First-principles data

We ran r²SCAN on Ba$_2$(OH)$_2$BrCl (space group No. 156) and found that its distance to the next valence band is 0.00 eV.
When C$_{24}$H$_{26}$N$_4$S$_2$ (space group No. 2) is calculated with r2SCAN+rVV10, the distance to the next valence band is 0.72 eV.